When the 121Sb Mössbauer spectrum of tetragonal ScZrSb₂ (I4₁/amd, #141) is calculated with r2SCAN+rVV10, the antimony isomer shift referenced to InSb is 1.52 mm/s, the signed quadrupole coupling constant (QCC) of Sb is -0.35 mm/s, the Sb-site Vzz is 0.79 ×10²¹ V/m² and the asymmetry parameter of the electric field gradient at Sb is 0.52. When the 121Sb Mössbauer spectrum of tetragonal V₅Sb₄ (I4/m, #87) is calculated with r2SCAN meta-GGA, the antimony isomer shift referenced to InSb is 0.53 mm/s, the signed quadrupole coupling constant (QCC) of Sb is 6.84 mm/s, the Sb-site Vzz is -15.6 ×10²¹ V/m² and the asymmetry parameter of the electric field gradient at Sb is 0.00.